First-principles data

We ran transition-state theory with Eckart tunneling on ωB97M-V//ωB97X-D3(BJ) on the gas-phase abstraction Ir(EtCp)(CO)2 + H → Ir(cyclo[C(CH2CH2)CHCHCHCH])(CO)2 + H2 (remark: not checked against measurements) and found that its log10 k_HPL at 100 °C (k in cm³/molecule/s) is -16.2, its log10 k_HPL at 200 °C (k in cm³/molecule/s) is -15.1, its log10 k_HPL at 300 °C (k in cm³/molecule/s) is -14.4 and its log10 k_HPL at 400 °C (k in cm³/molecule/s) is -13.8.
We ran transition-state theory with Eckart tunneling on PW6B95-D3(BJ)//ωB97X-D3(BJ) on the gas-phase reaction HfFI3 + HF → HfF2I2 + HI (remark: the same calculation in ωB97M-V missed its lab check on rates) and found that its log10 k_HPL at 100 °C (k in cm³/molecule/s) is -13.4, its log10 k_HPL at 200 °C (k in cm³/molecule/s) is -13.2, its log10 k_HPL at 300 °C (k in cm³/molecule/s) is -13.1 and its log10 k_HPL at 400 °C (k in cm³/molecule/s) is -12.9.
When the gas-phase protolysis Pt(NH2)3F3 + NH3 → Pt(NH2)4F2 + HF is calculated with transition-state theory with Eckart tunneling on r2SCAN-D4//ωB97X-D3(BJ) (remark: the same calculation in ωB97M-V missed its lab check on rates; spin-contaminated; part of the path wasn't followed, so the barrier may be higher), the log10 k_HPL at 100 °C (k in cm³/molecule/s) is -22.4, the log10 k_HPL at 200 °C (k in cm³/molecule/s) is -20.8, the log10 k_HPL at 300 °C (k in cm³/molecule/s) is -19.7 and the log10 k_HPL at 400 °C (k in cm³/molecule/s) is -19.0.
When the gas-phase reaction V(N(CH3)2)4 + HCOOH → V(N(CH3)2)3(HCOO) + HN(CH3)2 is calculated with transition-state theory with Eckart tunneling on PBE0-D3(BJ)//ωB97X-D3(BJ) (remark: the same calculation in ωB97M-V missed its lab check on rates; overstated, as the saddle lies below the reactants), the log10 k_HPL at 100 °C (k in cm³/molecule/s) is -11.5, the log10 k_HPL at 200 °C (k in cm³/molecule/s) is -12.3, the log10 k_HPL at 300 °C (k in cm³/molecule/s) is -12.8 and the log10 k_HPL at 400 °C (k in cm³/molecule/s) is -13.1.
When the gas-phase ligand exchange ZrH2F2 + SiH4 → ZrH3F + SiH3F is calculated with transition-state theory with Eckart tunneling on PBE0-D3(BJ)//ωB97X-D3(BJ) (remark: not checked against measurements), the log10 k_HPL at 100 °C (k in cm³/molecule/s) is -27.0, the log10 k_HPL at 200 °C (k in cm³/molecule/s) is -24.1, the log10 k_HPL at 300 °C (k in cm³/molecule/s) is -22.2 and the log10 k_HPL at 400 °C (k in cm³/molecule/s) is -20.8.
When the gas-phase abstraction Ni(Me-amd)2 + OH → Ni(CH3NC(CH2)NCH3)(Me-amd) + H2O (Me-amd: N,N'-dimethylacetamidinate) is calculated with transition-state theory with Eckart tunneling on r2SCAN-D4//ωB97X-D3(BJ) (remark: not checked against measurements; overstated, as the saddle lies below the reactants), the log10 k_HPL at 100 °C (k in cm³/molecule/s) is -9.3, the log10 k_HPL at 200 °C (k in cm³/molecule/s) is -9.2, the log10 k_HPL at 300 °C (k in cm³/molecule/s) is -9.2 and the log10 k_HPL at 400 °C (k in cm³/molecule/s) is -9.1.
When the homogeneous gas reaction in which Mo(CH2CHCH2)4 and BH3 swap ligands to yield MoH(CH2CHCH2)3 and BH2CH2CHCH2 is calculated with transition-state theory with Eckart tunneling on r2SCAN-D4//ωB97X-D3(BJ) (remark: not checked against measurements; the pair may be trapped as a complex), the log10 k_HPL at 100 °C (k in cm³/molecule/s) is -19.0, the log10 k_HPL at 200 °C (k in cm³/molecule/s) is -17.8, the log10 k_HPL at 300 °C (k in cm³/molecule/s) is -16.9 and the log10 k_HPL at 400 °C (k in cm³/molecule/s) is -16.3.
We ran transition-state theory with Eckart tunneling on CCSD(T)//ωB97X-D3(BJ) on the gas-phase oxidative addition NiCl2 + CH4 → NiH(CH3)Cl2 (remark: the same calculation in ωB97M-V missed its lab check on rates; needs a change of spin, so may be far slower; may be far slower at low pressure; a path in another spin may be far faster; its basis overbinds saddles with such heavy atoms, so the barrier is probably too low) and found that its log₁₀ k_∞ at 100 °C (triplet PES, k_∞ in cm³ molec⁻¹ s⁻¹) is -45.4, its log₁₀ k_∞ at 200 °C (triplet PES, k_∞ in cm³ molec⁻¹ s⁻¹) is -37.8, its log₁₀ k_∞ at 300 °C (triplet PES, k_∞ in cm³ molec⁻¹ s⁻¹) is -32.9 and its log₁₀ k_∞ at 400 °C (triplet PES, k_∞ in cm³ molec⁻¹ s⁻¹) is -29.4.
When the gas-phase ligand exchange SiHCl(CH2CH3)2 + Zn(C2H5)2 → SiH(CH2CH3)3 + Zn(C2H5)Cl is calculated with transition-state theory with Eckart tunneling on PBE0-D3(BJ)//ωB97X-D3(BJ) (remark: not checked against measurements), the log10 k_HPL at 100 °C (k in cm³/molecule/s) is -30.1, the log10 k_HPL at 200 °C (k in cm³/molecule/s) is -27.3, the log10 k_HPL at 300 °C (k in cm³/molecule/s) is -25.4 and the log10 k_HPL at 400 °C (k in cm³/molecule/s) is -24.0.
When the gas-phase protolysis MoOCl3I + HI → MoOCl2I2 + HCl is calculated with transition-state theory with Eckart tunneling on CCSD(T)//ωB97X-D3(BJ) (remark: the same calculation in ωB97M-V missed its lab check on rates; its basis overbinds saddles with such heavy atoms, so the barrier is probably too low), the log10 k_HPL at 100 °C (k in cm³/molecule/s) is -19.7, the log10 k_HPL at 200 °C (k in cm³/molecule/s) is -18.5, the log10 k_HPL at 300 °C (k in cm³/molecule/s) is -17.6 and the log10 k_HPL at 400 °C (k in cm³/molecule/s) is -17.1.
When the gas-phase oxygen transfer Ir(C2H4)(acac) + N2O → IrO(C2H4)(acac) + N2 (acac: acetylacetonate) is calculated with transition-state theory with Eckart tunneling on ωB97M-V//ωB97X-D3(BJ) (remark: this method missed its lab check on rates; spin-contaminated; needs a change of spin, so may be far slower; strong spin-orbit coupling is left out; a far lower saddle may exist), the log10 of the high-pressure-limit rate constant (cm³ molecule⁻¹ s⁻¹) for the singlet pathway at 100 °C is -14.1, the log10 of the high-pressure-limit rate constant (cm³ molecule⁻¹ s⁻¹) for the singlet pathway at 200 °C is -14.0, the log10 of the high-pressure-limit rate constant (cm³ molecule⁻¹ s⁻¹) for the singlet pathway at 300 °C is -13.9 and the log10 of the high-pressure-limit rate constant (cm³ molecule⁻¹ s⁻¹) for the singlet pathway at 400 °C is -13.8.
When the homogeneous gas reaction in which GeCl4 and In(CH3)3 swap ligands to yield GeCl3CH3 and In(CH3)2Cl is calculated with transition-state theory with Eckart tunneling on ωB97M-V//ωB97X-D3(BJ) (remark: not checked against measurements), the log10 k_HPL at 100 °C (k in cm³/molecule/s) is -25.2, the log10 k_HPL at 200 °C (k in cm³/molecule/s) is -23.2, the log10 k_HPL at 300 °C (k in cm³/molecule/s) is -21.8 and the log10 k_HPL at 400 °C (k in cm³/molecule/s) is -20.8.
We ran transition-state theory with Eckart tunneling on PW6B95-D3(BJ)//ωB97X-D3(BJ) on the gas-phase oxidative addition WCp2 + SiH4 → WH(SiH3)Cp2 (remark: the same calculation in ωB97M-V missed its lab check on rates; spin-contaminated; needs a change of spin, so may be far slower; another path, which needs no crossing of spins, may set the rate; may be far slower at low pressure; strong spin-orbit coupling is left out) and found that its log10 of the high-pressure-limit rate constant (cm³ molecule⁻¹ s⁻¹) for the singlet pathway at 100 °C is -15.8, its log10 of the high-pressure-limit rate constant (cm³ molecule⁻¹ s⁻¹) for the singlet pathway at 200 °C is -15.1, its log10 of the high-pressure-limit rate constant (cm³ molecule⁻¹ s⁻¹) for the singlet pathway at 300 °C is -14.6 and its log10 of the high-pressure-limit rate constant (cm³ molecule⁻¹ s⁻¹) for the singlet pathway at 400 °C is -14.2.
When the homogeneous gas reaction in which ReCl5 and Al(CH3)3 swap ligands to yield Re(CH3)Cl4 and Al(CH3)2Cl is calculated with transition-state theory with Eckart tunneling on PBE0-D3(BJ)//ωB97X-D3(BJ) (remark: not checked against measurements; in ωB97M-V at 300 °C it's limited by collisions, so only an upper bound; a far lower saddle may exist; overstated, as the saddle lies below the reactants; a second search found a slower path, over a saddle; strong spin-orbit coupling is left out), the log10 k_HPL at 100 °C (k in cm³/molecule/s) is -9.5, the log10 k_HPL at 200 °C (k in cm³/molecule/s) is -9.5, the log10 k_HPL at 300 °C (k in cm³/molecule/s) is -9.6 and the log10 k_HPL at 400 °C (k in cm³/molecule/s) is -10.0.
When SiH(N(CH3)2)3(g) + SiH2Cl2(g) → SiHCl(N(CH3)2)2(g) + SiH2ClN(CH3)2(g) is calculated with transition-state theory with Eckart tunneling on ωB97M-V//ωB97X-D3(BJ) (remark: not checked against measurements; part of the path wasn't followed, so the barrier may be higher), the log10 k_HPL at 100 °C (k in cm³/molecule/s) is -22.1, the log10 k_HPL at 200 °C (k in cm³/molecule/s) is -20.8, the log10 k_HPL at 300 °C (k in cm³/molecule/s) is -20.0 and the log10 k_HPL at 400 °C (k in cm³/molecule/s) is -19.4.
When the gas-phase reaction MoO2(acac)2 + C6H5OH → MoO(OC6H5)(acac)2(OH) (second reactant: a molecular model of a phenolic hydroxyl; surface modeled: an oxidised carbon mask, or a resist; acac: acetylacetonate) is calculated with transition-state theory with Eckart tunneling on ωB97M-V//ωB97X-D3(BJ) (remark: not checked against measurements), the log10 k_HPL at 100 °C (k in cm³/molecule/s) is -28.9, the log10 k_HPL at 200 °C (k in cm³/molecule/s) is -26.5, the log10 k_HPL at 300 °C (k in cm³/molecule/s) is -24.8 and the log10 k_HPL at 400 °C (k in cm³/molecule/s) is -23.6.